First-principles data

compound & space group & case & method & remark & density of states N(E) averaged over approximately E_F ± 0.2 eV [states/eV per atom] \\
\hline
MgNi5Al2 & I4/mmm & on the lattice of MgPt5Al2 & v2-sregTM & doubtful: the average over energy may be far from the value at the Fermi level itself, and can even change the other way & 0.753 \\